First-principles data

Within HISS, FrAgSnCl2F4 (space group C2) (remark: doubtful) is found to have a hole mass (harmonic mean over directions) of 5.469 m_e.
A V_{Ta} (q = 0) center (site 2 of 4) in Ta4NbCN4 (space group P3m1) (40-atom supercell, elemental reference states) was studied in vdW-DF-cx (remark: doubtful: it includes the strain energy of another functional's geometry), where its formation energy equals 4.11 eV.
Within DFT-r2SCAN, In3Ga4P3As4 (space group R3m) is found to have a lattice constant a of 4.074 Å and a lattice constant c of 70.25 Å.
A neutral Hf vacancy in a sheet of HfZrTaSe6 (36-atom cell) was studied in DFT-PBEsol, where its density of states within about 0.4 eV of the Fermi level equals 0.216 states/eV per atom.